Computed values

crystal & space group & theory & shear modulus G [GPa] & Young's modulus [GPa] \\
\hline
AlGaSrTe$_{4}$ & I222, orthorhombic & r²SCAN+rVV10 & 18 & 45 \\